Simulation summary

According to HSE06 (relaxed in HSE06), F_O in a-InGaZnO4 (fourfold-coordinated O site, originally 1.90 Å from Ga, 2.13 Å from Zn, 2.18 and 2.25 Å from two In) (remark: a learned potential made the glass; not checked against measurements; one site in one model) has a reaction energy of filling the O vacancy (negative if favourable) (from ½F2, charge 0 when empty and +1 when filled, Fermi level at the conduction band minimum) of -4.45 eV and a reaction energy of filling the O vacancy (negative if favourable) (from ½F2, charge +2 when empty and +1 when filled, Fermi level at the conduction band minimum) of -4.62 eV.